- TiB2 [P6/mmm], N trapped at a vacancy of Ti, N next to 2 B: RPBE on rescaled r²SCAN geometries (remark: not checked against measurements) binding energy of interstitial nitrogen to the vacancy excluding ZPE (positive for attraction) 1.92 eV, energy released when the vacancy captures an interstitial N atom (positive if exothermic, with r²SCAN zero-point correction) 1.96 eV